Calculations on Ba substituting for La in LaAu3As2 (P-1) (1 in 4) with r2SCAN (remark: doubtful: it includes the strain energy of another functional's geometry) yield a substitution energy E_sub of 0.72 eV. Calculations on a film with its surfaces parallel to the (11-20) planes of Li2TlAsI6 (slab thickness of about 11 Å, indexed in the ordered cell, I atoms nearest the surface replaced with Cl) with r2SCAN (remark: doubtful: a label or description may not fit the structure that was computed) yield an electron affinity (EA) of 4.34 eV. Calculations on Cd substituting for Hg (site 2 of 5) in Hg5ZnS6 (P3m1) (1 in 20) with PBEsol yield a calculated HOMO-LUMO gap of 0.000 eV. Calculations on monoclinic MnGeO3(001) surface (7.7 Å thick) with HISS (remark: not the ground state) yield an ionization potential (IP) of 6.87 eV. With HISS, we obtain for a substitutional zinc impurity at the aluminum site (next to 6 Cu) in TiCu7Al5 (C2, No. 5) (1/10 substitution) a density of states within about 0.4 eV of the Fermi energy of 0.251 states/eV per atom. Calculations on a neutral Fe vacancy in CrFeCo2 (P4/mmm) (32-atom cell) with r2SCAN (remark: doubtful) yield a maximum site-projected spin moment of 3.055 μ_B. With MS-PBEl, we obtain for a substitutional gold impurity at the palladium site in CoPdZn6 (P4/mmm, No. 123) (1/4 substitution) a density of states within about 0.4 eV of the Fermi energy of 0.466 states/eV per atom. With PBEsol, we obtain for BeCdSn2As4 (I-4) a bulk modulus B_0 of 60 GPa. Calculations on a substitutional silver impurity at the palladium site (site 3 of 4) in TiPd9Al2 (P4/mmm, No. 123) (1/36 substitution) with r²SCAN+SOC yield a density of states within about 0.4 eV of the Fermi energy of 0.541 states/eV per atom. Calculations on a neutral O vacancy (next to 1 Ti) in tetragonal BaTiO3 (P4mm) (30-atom cell, from the pure elements) with PBEsol (remark: doubtful: the cells may differ in a second way, such as a distortion that only some of them made, so their differences needn't come from the stated change) yield a formation energy of 5.22 eV. Calculations on neutral carbon at an interstitial site in Ca4Au5Si3 (Cm, No. 8) (36-atom supercell) with HLE17 yield a density of states within about 0.4 eV of the Fermi energy of 0.333 states/eV per atom. Calculations on the (010) surface of Ag3Zn3Al2 (C2/m) (6.9 Å film) with r2SCAN yield a calculated band gap of 0.00 eV.